Simulation summary

| Crystal | Case | Method | Remark | Result |
|---|---|---|---|---|
| a free-standing (001) film of 6 cation layers cut from monoclinic (P21/c) ZrO2 | at -1.5% biaxial strain, bare | r²SCAN on r²SCAN+rVV10 geometries | not checked against measurements | E_surf (mean of both faces, relative to the equally strained crystal) 1.51 J m⁻²; energy above the unstrained bulk P21/c phase 433.8 meV per cation; ΔE_bulk of the parent crystal at the same strain vs. the strain-free m-phase (P21/c) 24.6 meV per cation; absolute vacuum-level difference between the two surfaces 0.00 eV |
| M-phase (P21/c) Hf0.5Zr0.5O2 (100) film with 6 layers of metal ions and vacuum on both sides | alternating Hf/Zr layers, coverage of 2 NH3 per 27 Å² surface cell on each side | one-shot HSE06 on r²SCAN+rVV10 orbitals and geometries | not checked against measurements | E_surf (mean of both faces, relative to the crystal and free NH3 at 0 K) 0.60 J m⁻²; E − E_ref (ref.: bulk monoclinic P21/c with isolated NH3 at 0 K) 171.9 meV per cation; integral adsorption energy per NH3, starting from the uncovered film (negative for exothermic uptake) -0.955 eV |
| freestanding HfO2 membrane with (110) faces and 8 cation layers, derived from the polar oIII polymorph (Pca2_1) | unpassivated surfaces, 2×1 lateral cell, c as the polar axis | LDA on r²SCAN+rVV10 geometries | not checked against measurements | E_surf (mean of both faces) 1.87 J m⁻²; relative energy ΔE referenced to monoclinic P21/c bulk 582.0 meV per cation; E_rel of the parent crystal (reference: bulk monoclinic P21/c) 48.6 meV per cation; absolute vacuum-level difference between the two surfaces 0.01 eV |